Computed values

Formula	Symmetry	Case	Theory	Result
Ru₂Co₅Ge₂Si₂	P3m1, trigonal	-	DFT-LDA	D(E) averaged from about 0.4 eV below to about 0.4 eV above EF 1.020 states/eV per atom; spin polarization around the Fermi energy -17.41 %; largest atomic spin magnetic moment 1.149 μ_B
NbWTe₄	Cm, monoclinic	two-dimensional structure, 2 layers	r2SCAN meta-GGA	calculated band gap 0.00 eV
FeB-type zirconium monosilicide (100) surface	-	3.5 Å film	r2SCAN meta-GGA	γ_surf 2.41 J/m²
ordered Hf₀.₅Ti₀.₅O₂	P2₁2₁2, orthorhombic	tantalum dopant on a hafnium site (Ta_Hf), 1 in 4	DFT-LDA	net spin magnetisation per cell 1 μ_B; largest atomic spin magnetic moment 0.270 μ_B